With transition-state theory on rev-vdW-DF2//r2SCAN+rVV10, we obtain for the reaction Mo(CO)6 → Mo(CO)5* + CO* at a full inhibitor layer of pyridine (bound by pyridine → C5H4N* + ½ H2; 4.5 per nm²), less one molecule per cell, on pristine TiN(100) (1.78 nm² cell, gas at 10 Pa) (remark: not checked against measurements; its electronic state is in doubt; with estimated vibrations) an Arrhenius activation energy at 250 °C, relative to the adsorbed state of 1.27 eV, a log10 of the first-order rate constant for reaction of the adsorbed species, in s⁻¹, at 250 °C of -1.6 and a lg(r_f / s⁻¹) per site, reverse reaction excluded, T = 250 °C of -10.8.

Calculations on the reaction [C3H2N2]H* + HfCl4 → [C3H2N2]HfCl3* + HCl at a full inhibitor layer of imidazole (bound by imidazole → C3H3N2* + ½ H2; 6.1 per nm²) on clean Cu(111) surface (1.48 nm² cell) with r2SCAN+rVV10 yield a transition-state H–Cl distance (reacting atoms) of 1.32 Å, a transition-state Hf–N distance (reacting atoms) of 2.26 Å, a transition-state N–H distance (reacting atoms) of 2.01 Å and a transition-state Hf–Cl distance (reacting atoms) of 2.77 Å.